compound  case  functional  remark  result
TS1 (Si(OSiH$_3$)(OH)$_2$-OSiH$_3$ + HF, Si–O cleavage, SiO$_2$ cluster model, aq.)  no further explicit waters, etchant at 1 mol/L, associative path; at this point: Si-F forms and H transfer  B3LYP-D4/C-PCM  -  Si(central)–O(leaving) bond length 1.629 angstrom; absolute value of the imaginary frequency 320 cm⁻¹; length of the forming Si–F bond 2.239 angstrom; ∠(incoming group···central atom–leaving group) 166 degrees
first intermediate in the aqueous cleavage of the Si-O bond of Si(OH)2F-OSi(OH)3 (a cluster model of SiO2) by water (helped by acetic acid)  3 further explicit waters, etchant at 1 mol/L, associative path; at this point: adduct  B3LYP-D4/C-PCM  -  Si(central)–O(leaving) bond length 1.636 angstrom
third transition state in the aqueous cleavage of the Si-O bond of SiF3-OPO(OH)2 (a cluster model of phosphosilicate glass) by water (helped by H3PO4)  3 further explicit waters, etchant at 1 mol/L, associative path; at this point: Si-O breaks  B3LYP-D4/C-PCM  -  Si(central)–O(leaving) bond length 2.508 angstrom; absolute value of the imaginary frequency 62 cm⁻¹
the transition state of the gas-phase reaction Al(CH3CH(CH3)O)(CH3)2 + Si(OH)3(Si(OH)3) → Al(Si(OH)3)(CH3)2 + Si(OH)3(OCH(CH3)2)  singlet path, step 1 of 2; second reactant: a molecular model of an oxygen vacancy, which is an Si-Si bond; surface modeled: silica  ωB97X-D3(BJ)  another of the model's groups binds in the highest saddle, which may lie too low  Si–O distance (bond formed in the reaction) 1.72 angstrom; bond order (Mayer) of the Si–O bond formed on going from reactants to products 0.85
third intermediate in the aqueous cleavage of the Si-O bond of Si(OSiH3)F2-OSiH3 (a cluster model of SiO2) by NH3  3 further explicit waters, etchant at 1 mol/L, associative path; at this point: adduct  B3LYP-D4/C-PCM  -  Si(central)–O(leaving) bond length 1.915 angstrom; Si–N distance to the incoming group 1.968 angstrom; bond angle between the newly attached and departing groups 85 degrees
first intermediate in the aqueous cleavage of the Si-O bond of Si(OH)3-OAl(OH)3⁻ (a cluster model of a silicate of Al) by HF2⁻  3 further explicit waters, etchant at 1 mol/L, associative path; at this point: adduct  B3LYP-D4/C-PCM  continuum solvation is poor at so high a charge  Si(central)–O(leaving) bond length 1.635 angstrom; Si–F distance to the incoming group 1.801 angstrom; bond angle between the newly attached and departing groups 92 degrees
the first intermediate in the aqueous cleavage of the Si-O bond of Si(OH)F2-OSi(OH)3 (a cluster model of SiO2) by HF with H3O⁺  3 further explicit waters, etchant at 1 mol/L, its parts already together, associative path; at this point: adduct  B3LYP-D4/C-PCM  -  Si(central)–O(leaving) bond length 1.651 angstrom
the intermediate in the aqueous cleavage of the Si-O bond of SiH2(OSiH3)-OSiH3 (a cluster model of hydrogen silsesquioxane) by water (helped by H3PO4)  3 further explicit waters, etchant at 1 mol/L, associative path; at this point: adduct  B3LYP-D4/C-PCM  -  Si(central)–O(leaving) bond length 1.832 angstrom
the third intermediate in the aqueous cleavage of the Si-O bond of SiF2-O in the ring SiF2O(SiH2O)2 (a cluster model of strained SiO2) by HF2⁻  3 further explicit waters, etchant at 1 mol/L, associative path; at this point: adduct  B3LYP-D4/C-PCM  -  Si(central)–O(leaving) bond length 1.986 angstrom
second intermediate in the aqueous cleavage of the Si-O bond of Si(OH)3-OTi(OH)3 (a cluster model of a silicate of Ti) by H3PO4  3 further explicit waters, etchant at 1 mol/L, associative path; at this point: adduct  B3LYP-D4/C-PCM  -  Si(central)–O(leaving) bond length 1.867 angstrom
second intermediate in the aqueous cleavage of the Si-O bond of SiF3-OSi(NH2)3 (a cluster model of silicon oxynitride) by F⁻  3 further explicit waters, etchant at 1 mol/L, associative path; at this point: adduct  B3LYP-D4/C-PCM  -  Si(central)–O(leaving) bond length 1.728 angstrom
second transition state in the aqueous cleavage of the Si-O bond of Si(OH)F2-OSi(OH)3 (a cluster model of SiO2) by acid hydrolysis with H3O⁺  3 further explicit waters, etchant at 1 mol/L, associative path; at this point: H transfer  B3LYP-D4/C-PCM  -  Si(central)–O(leaving) bond length 1.830 angstrom; absolute value of the imaginary frequency 217 cm⁻¹
reactant complex of the gas-phase reaction CH3C(O)OH + SiCl(OSiH3)3 → HCl + Si(OSiH3)3(OC(O)(CH3))  singlet; second reactant: a molecular model of a chloride; surface modeled: silica  ωB97X-D3(BJ)  -  Si–O distance (bond formed in the reaction) 3.15 angstrom; bond order (Mayer) of the Si–O bond formed on going from reactants to products 0.04
first transition state in the aqueous cleavage of the Si-O bond of Si(OH)3-OB(OH)3⁻ (a cluster model of borosilicate glass) by water  3 further explicit waters, in pure water, associative path; at this point: Si-O forms and H transfer  B3LYP-D4/C-PCM  -  Si(central)–O(leaving) bond length 1.649 angstrom; absolute value of the imaginary frequency 656 cm⁻¹; length of the forming Si–O bond 1.882 angstrom; ∠(incoming group···central atom–leaving group) 92 degrees
the first intermediate in the aqueous cleavage of the Si-O bond of Si(OH)3-OSn(OH)3 (a cluster model of a silicate of Sn) by water (helped by H3PO4)  3 further explicit waters, etchant at 1 mol/L, associative path; at this point: adduct  B3LYP-D4/C-PCM  -  Si(central)–O(leaving) bond length 1.645 angstrom
fourth transition state in the aqueous cleavage of the Si-O bond of SiF3-OSiH3 (a cluster model of SiO2) by acid hydrolysis with H3O⁺  3 further explicit waters, etchant at 1 mol/L, associative path; at this point: Si-O breaks  B3LYP-D4/C-PCM  -  Si(central)–O(leaving) bond length 2.481 angstrom; absolute value of the imaginary frequency 58 cm⁻¹
first transition state in the aqueous cleavage of the Si-O bond of Si(OSiH3)3-OH (a cluster model of SiO2) by HF with acetic acid  3 further explicit waters, etchant at 1 mol/L, its parts already together, associative path; at this point: Si-F forms and H transfer  B3LYP-D4/C-PCM  -  Si(central)–O(leaving) bond length 1.652 angstrom; absolute value of the imaginary frequency 123 cm⁻¹; length of the forming Si–F bond 2.226 angstrom; ∠(incoming group···central atom–leaving group) 82 degrees
fourth transition state in the aqueous cleavage of the Si-O bond of Si(OSiH3)F2-OSiH3 (a cluster model of SiO2) by water  3 further explicit waters, in pure water, associative path; at this point: Si-O breaks  B3LYP-D4/C-PCM  -  Si(central)–O(leaving) bond length 2.248 angstrom; absolute value of the imaginary frequency 148 cm⁻¹
the first transition state in the aqueous cleavage of the Si-O bond of Si(OH)2-O in the ring Si(OH)2O(SiH2O) (a cluster model of strained SiO2) by water (helped by H3PO4)  3 further explicit waters, etchant at 1 mol/L, associative path; at this point: Si-O forms  B3LYP-D4/C-PCM  -  Si(central)–O(leaving) bond length 1.697 angstrom; absolute value of the imaginary frequency 97 cm⁻¹; length of the forming Si–O bond 2.401 angstrom; ∠(incoming group···central atom–leaving group) 78 degrees
solute Si(OSiH$_3$)$_2$F-OSiH$_3$ in liquid H2O  dash indicates the target bond, before onset of attack  B3LYP-D4/C-PCM  -  Si(central)–O(leaving) bond length 1.605 angstrom
transition state of the gas-phase silylation Rh(C2H4)2(acac) + Si2H6 → Rh(C2H4)2(SiH3) + SiH3OC(CH3)(CHC(CH3)(O))  singlet path, step 1 of 2; acac: acetylacetonate  ωB97X-D3(BJ)  -  Si–O distance (bond formed in the reaction) 2.87 angstrom; bond order (Mayer) of the Si–O bond formed on going from reactants to products 0.00
first intermediate in the aqueous cleavage of the Si-O bond of SiF3-OPO(OH)2 (a cluster model of phosphosilicate glass) by F⁻  3 further explicit waters, etchant at 1 mol/L, associative path; at this point: adduct  B3LYP-D4/C-PCM  -  Si(central)–O(leaving) bond length 1.660 angstrom
first transition state in the aqueous cleavage of the Si-O bond of Si(OSiH3)2(NH2)-OSiH3 (a cluster model of silicon oxynitride) by H3PO4  3 further explicit waters, etchant at 1 mol/L, associative path; at this point: Si-O forms and H transfer  B3LYP-D4/C-PCM  -  Si(central)–O(leaving) bond length 1.616 angstrom; absolute value of the imaginary frequency 73 cm⁻¹; length of the forming Si–O bond 2.202 angstrom; ∠(incoming group···central atom–leaving group) 85 degrees
fifth transition state in the aqueous cleavage of the Si-O bond of SiF3-OPO(OH)2 (a cluster model of phosphosilicate glass) by HF2⁻  3 further explicit waters, etchant at 1 mol/L, associative path; at this point: Si-F forms and H transfer  B3LYP-D4/C-PCM  -  Si(central)–O(leaving) bond length 1.701 angstrom; absolute value of the imaginary frequency 52 cm⁻¹; length of the forming Si–F bond 2.993 angstrom; ∠(incoming group···central atom–leaving group) 75 degrees
second intermediate in the aqueous cleavage of the Si-O bond of SiH2(OSiH3)-OSiH3 (a cluster model of hydrogen silsesquioxane) by H3PO4  3 further explicit waters, etchant at 1 mol/L, associative path; at this point: adduct  B3LYP-D4/C-PCM  -  Si(central)–O(leaving) bond length 2.445 angstrom
second intermediate in the aqueous cleavage of the Si-O bond of Si(OH)3-OAs(OH)2 (a cluster model of arsenic-doped oxide) by HF with H3O⁺  3 further explicit waters, etchant at 1 mol/L, its parts already together, associative path; at this point: adduct  B3LYP-D4/C-PCM  -  Si(central)–O(leaving) bond length 1.775 angstrom; Si–F distance to the incoming group 1.734 angstrom; bond angle between the newly attached and departing groups 178 degrees
third intermediate in the aqueous cleavage of the Si-O bond of Si(OSiH3)F2-OSiH3 (a cluster model of SiO2) by NH2OH (by its O)  3 further explicit waters, etchant at 1 mol/L, associative path; at this point: adduct  B3LYP-D4/C-PCM  -  Si(central)–O(leaving) bond length 1.738 angstrom
first intermediate in the aqueous cleavage of the Si-O bond of Si(OH)3-OPO(OH)2 (a cluster model of phosphosilicate glass) by HF with H3O⁺  3 further explicit waters, etchant at 1 mol/L, its parts already together, associative path; at this point: adduct  B3LYP-D4/C-PCM  -  Si(central)–O(leaving) bond length 1.753 angstrom; Si–F distance to the incoming group 1.688 angstrom; bond angle between the newly attached and departing groups 174 degrees
gas-phase reaction SiCl(CH3)3 + SiF(OH)(OSiH3)2 → Si(CH3)3(OSiF(OSiH3)2) + HCl  second reactant: a molecular model of a silanol beside a fluoride; surface modeled: silica  ωB97X-D3(BJ)  -  Si-O distance (new bond, first product) 1.67 angstrom; BO_Mayer(Si–O) of the new bond in product 1 1.02; Si Hirshfeld charge (reaction site, first product) 0.46 e; r_H–Cl (new bond in product 2) 1.28 angstrom; H–Cl Mayer bond order in the second product (new bond) 0.99
gas-phase reaction SiCl3(CH2CH2CH3) + Si(OOH)(OSiH3)3 → Si(OSiH3)3(OOSiCl2(CH2CH2CH3)) + HCl  second reactant: a molecular model of a hydroperoxide; surface modeled: silica  ωB97X-D3(BJ)  -  Si-O distance (new bond, first product) 1.67 angstrom; BO_Mayer(Si–O) of the new bond in product 1 1.06; Si Hirshfeld charge (reaction site, first product) 0.41 e; r_H–Cl (new bond in product 2) 1.28 angstrom; H–Cl Mayer bond order in the second product (new bond) 0.99
second intermediate in the aqueous cleavage of the Si-O bond of Si(OH)3-OAl(OH)2(H2O) (a cluster model of a silicate of Al) by water (helped by H3PO4)  3 further explicit waters, etchant at 1 mol/L, associative path; at this point: adduct  B3LYP-D4/C-PCM  -  Si(central)–O(leaving) bond length 1.841 angstrom
the third transition state in the aqueous cleavage of the Si-O bond of Si(OSiH3)F2-OSiH3 (a cluster model of SiO2) by water (helped by HF)  3 further explicit waters, etchant at 1 mol/L, associative path; at this point: H transfer  B3LYP-D4/C-PCM  -  Si(central)–O(leaving) bond length 1.645 angstrom; absolute value of the imaginary frequency 202 cm⁻¹